Computed values

Crystal	Space group	System	Method	Remark	Result
ordered Hf₀.₅Zr₀.₅O₂	Pc	substitutional La impurity at the Hf site neighboring a H interstitial defect (La_Hf–Hᵢ), defect with net charge 0 in the polar orthorhombic polymorph, (001) planes occupied alternately by hafnium and zirconium	r2SCAN	such values missed their lab check, which had only other elements	defect-induced change in the 3d binding energy of one zirconium atom 2.7 Å from the center of the defect (initial-state model, relative to the perfect crystal) -0.02 eV; defect-induced change in the 4f binding energy of one hafnium atom 3.0 Å from the center of the defect (initial-state model, relative to the perfect crystal) 0.09 eV; defect-induced change in the 3d binding energy of one zirconium atom 3.8 Å from the center of the defect (initial-state model, relative to the perfect crystal) -0.18 eV; defect-induced change in the 4f binding energy of one hafnium atom 4.1 Å from the center of the defect (initial-state model, relative to the perfect crystal) -0.04 eV
ZrSiO₄	I4₁/amd	substitutional N impurity at the O site neighboring a substitutional P impurity at the Si site (NO–PSi), in the q = 0 charge state	r2SCAN	such values missed their lab check, which had only other elements	defect-induced change in the 3d binding energy of one zirconium atom 2.5 Å from the center of the defect (initial-state model, relative to the perfect crystal) -0.24 eV; defect-induced change in the 3d binding energy of one zirconium atom 2.8 Å from the center of the defect (initial-state model, relative to the perfect crystal) -0.36 eV; defect-induced change in the 3d binding energy of one zirconium atom 3.6 Å from the center of the defect (initial-state model, relative to the perfect crystal) 0.11 eV; defect-induced change in the 3d binding energy of one zirconium atom 3.9 Å from the center of the defect (initial-state model, relative to the perfect crystal) 0.15 eV; defect-induced change in the 3d binding energy of one zirconium atom 4.0 Å from the center of the defect (initial-state model, relative to the perfect crystal) 0.15 eV